Within r²SCAN, Cs$_2$TeF$_6$ in P6$_3$mc is found to have an energy above hull of 0.0 meV/atom, a cohesive energy of 3.65 eV/atom, a density of 4.39 g/cm³ and a formation energy with spin-orbit coupling of -2.649 eV/atom.

Within r²SCAN, ZnSrOS in Pbca is found to have a volume of 19.5 Å³/atom.

the cesium lithium americium bromide Cs$_2$LiAmBr$_6$ in Fm$\bar{3}$m was studied in r2SCAN+rVV10, where its magnetisation equals 0.21 T.

the strontium gallium oxide SrGa$_2$O$_4$ in I$\bar{4}$2d was studied in r²SCAN, where its field gradient Vzz (Sr) equals 11.1 ×10²¹ V/m², its field gradient's asymmetry (Sr) equals 0.00, its quadrupole coupling size (Sr) equals 82.2 MHz, its highest NQR line (Sr) equals 13.7 MHz, its field gradient Vzz (Ga) equals -5.54 ×10²¹ V/m² and its field gradient's asymmetry (Ga) equals 0.69.

Within r²SCAN, intermetallic NiRhPtZn in I$\bar{4}$m2 is found to have a plasma frequency of 5.70 eV, a rms Fermi velocity of 5.90 ×10⁵ m/s, a resistivity times mean free path of 10.2 ×10⁻¹⁶ Ω m², a lowest plasma frequency of 5.62 eV, a highest plasma frequency of 5.86 eV and a resistivity times mean free path along best axis of 10.1 ×10⁻¹⁶ Ω m².

Within r²SCAN, intermetallic NbVCu in P2$_1$/m is found to have a net magnetic moment of 0.00 μB/atom.

Within r²SCAN, Ti2Co3Si2 in R3m is found to have an interband ε2 (3 eV) of 24 and an interband ε2 (5 eV) of 11.

Within r²SCAN, the lanthanum nickel arsenide La$_3$Ni$_4$As$_4$ in Immm is found to have a volume of 19.0 Å³/atom.

intermetallic YVFe$_{11}$ in Imm2 was studied in r²SCAN, where its elastic constant (C11) equals 247 GPa, its elastic constant (C12) equals 96.0 GPa, its elastic constant (C13) equals 86.9 GPa, its elastic constant (C22) equals 259 GPa, its elastic constant (C23) equals 77.2 GPa and its elastic constant (C33) equals 266 GPa.

Within r²SCAN, Th$_3$B$_2$C$_3$ in P2/m is found to have a resistivity times mean free path along worst axis of 50.6 ×10⁻¹⁶ Ω m².

the yttrium aluminum germanide YAl$_2$Ge in P4/mmm was studied in r²SCAN, where its mean Bader charge (Y) equals 1.42 e, its mean Bader charge (Al) equals -0.12 e and its mean Bader charge (Ge) equals -1.19 e.

Within r²SCAN, intermetallic CrCo$_2$Ni in R$\bar{3}$m is found to have a volume of 11.1 Å³/atom.